First-principles data

GGA-PBEsol gives ordered Mg0.75Zn0.25O (space group Pmmm, No. 47) (-1.2% (001) biaxial strain) a volume of 9.3 Å3/atom.